First-principles data

We ran PET-MAD (a learned potential, unrelaxed) on sample 6 of the Si/amorphous Ti<sub>0.50</sub>Si<sub>0.50</sub> junction with Si replaced by Ga at site 3 of the film (neighbour shell of 6 Ti and 2 Si) and found that its segregation energy from the bulk is -0.0221 eV. When an oxygen adlayer on W(110) is calculated with the mean of r²SCAN and BEEF-vdW (remark: may be unconverged), the change in work function at 1/4 ML is -0.03 eV. We ran the mean of r²SCAN and BEEF-vdW on O/Os/Ru/Os(0001) at -1.3% strain and found that its O adsorption energy at 1/4 ML is -2.51 eV, its O adsorption energy from 1/4 to 1/2 ML is -2.08 eV, its O adsorption energy from 1/2 to 1 ML is -1.37 eV, its change in work function at 1/4 ML is 0.02 eV, its upright O vibration at 1/4 ML is 518 cm⁻¹ and its energy of swapping the top two layers under oxygen is -0.11 eV/atom. When oxygen on Nb(110) at +1.7% strain is calculated with PET-MAD (a learned potential), the O adsorption energy at 1/4 ML is -5.90 eV, the O adsorption energy from 1/4 to 1/2 ML is -5.75 eV, the O adsorption energy from 1/2 to 1 ML is -5.23 eV and the upright O vibration at 1/4 ML is 477 cm⁻¹.